According to DFT-LDA, InGa3PSbAs2 [Pmm2] has a mixing energy relative to InGa3PAs3 and InGa3PSb3 in the Pmm2 structure of 2.593 meV per atom.